At the PBEsol level, hexagonal AlInO3 (No. 194) (constrained to the ScInO3 lattice) shows a calculated bandgap energy of 1.2 eV.

At the LDA level, monoclinic ZrPt3Se8 (No. 10) (+0.8% (001) biaxial strain) shows a calculated bandgap energy of 0.0 eV.